Calculated properties

Pd10InHgSe2 (I4/mmm) | vdW-DF (remark: doubtful: it includes the strain energy of another functional's geometry) | enthalpy of mixing ΔH_mix from the P4/mmm end members Pd₅InSe and Pd₅HgSe: -5.302 meV/atom